Boltzmann equation in PET-MAD, on a structure that the potential relaxed and DFT didn't, with Na's mass set to 39.1 gives GaNaO$_{4}$Sn (Pmmn) (temperature: 300, mass of: Na, mass: 39.1) a κ$_{C}$/(κ$_{P}$ + κ$_{C}$) at T = 300 K (MLIP-based phonon BTE, mass substitution on one element) of 11 %, a four-phonon scattering fraction for heat-carrying phonons at 300 K (BTE, MLIP, one element's mass changed) of 5 % and a phonon mean free path at 50% cumulative lattice thermal conductivity at 300 K (BTE, machine-learning potential, one element's mass changed) of 12.3 nm.
PBEsol predicts that Au$_{2}$InPa (Fm-3m) has a λ⟨ω²⟩ of 15 meV² and an Allen–Dynes logarithmic average frequency of 7.0 meV.
G0W0 with spin-orbit coupling predicts that NaP$_{2}$SbSe$_{6}$ (P2$_{1}$) has a calculated bandgap of 2.65 eV.
r2SCAN+rVV10 gives CdNaP (P6$_{3}$/mmc) an energy above the convex hull of competing phases of 65 meV/atom.
r2SCAN predicts that t-zirconium oxide has a magnetic moment of 0.00 μ_B/atom.
r2SCAN+rVV10 gives BrCrS$_{4}$Sb$_{2}$ (C2/m) a conduction-band effective mass of 1.43 m0.
r2SCAN+rVV10 predicts that niobium subcarbide (Nb$_{2}$C) (P-3m1) has a volume per atom of 14.0 Å3/atom.
r2SCAN+rVV10 gives AgGaGeSe$_{4}$ (I-4) (remark: without LO-TO splitting) a highest Γ-point phonon frequency of 279 cm^-1.
r2SCAN gives CdK$_{6}$O$_{4}$ (P6$_{3}$mc) a calculated E$_{P}$ at the smallest direct gap of 2.44 eV.
an independent-particle absorption spectrum (r2SCAN+rVV10, shifted to HSE06's gap) gives Rb2Na2BaP2 (P21/m) a theoretical maximum solar cell efficiency for a film 50 nm thick of 17.3 %, a Δn(589 nm) of 0.273, an optical constant n at 589 nm of 2.70 and a calculated optical absorption edge minus bandgap of 0.16 eV.
PBE predicts that HgIn$_{4}$Sr$_{6}$ (P4/mmm) has an enthalpy of formation of -0.40 eV atom⁻¹.
r2SCAN, averaged at 300 K predicts that AgAsBr$_{2}$Hg$_{2}$ (I-42d) has a direction-averaged hole mass of 1.29 m0.
harmonic phonons (r2SCAN+U, with PBEsol+U's Born charges) gives CoF$_{6}$LiZn (P4$_{2}$nm) a lowest optical phonon frequency at Γ from r2SCAN+U (negative if imaginary) of 66 cm^-1, a r2SCAN+U maximum zone-center phonon frequency without the nonanalytic correction of 568 cm^-1, a min ω$_{ph}$(q) over cell-doubling q (r2SCAN+U, < 0 if imaginary) of 51 cm^-1, a r2SCAN+U most negative phonon frequency (0 if no imaginary modes) of 0 cm^-1, a phonon ω$_{max}$ (r2SCAN+U) of 586 cm^-1 and an average phonon frequency (r2SCAN+U) of 289 cm^-1.
the Bethe-Salpeter equation (on r2SCAN's bands) predicts that HBTeO4 (P1) (gap: HSE06) has a BSE-calculated electron–hole binding energy of the lowest-lying spin-singlet exciton of 0.861 eV and a ΔE$_{ST}$ of 817.2 meV.
r2SCAN, of the electrons alone, at long wavelengths predicts that BrCa$_{4}$IN$_{2}$ (R-3m) has a RI of 2.203 and a birefringence of 0.024.
HSE06, on the structure from r2SCAN, of the electrons alone, at long wavelengths gives CCaF$_{4}$KLuN$_{2}$ (Pnma) a birefringence at the HSE06 level of 0.237 and a refractive index from the HSE06 hybrid functional of 1.525.